Simulation summary

1. AlHg2Li2P3 (Imm2, orthorhombic): r²SCAN electron band mass 0.11 m_0
2. HgCr2O4 (Fd-3m): r2SCAN+U electron band mass 0.32 m_0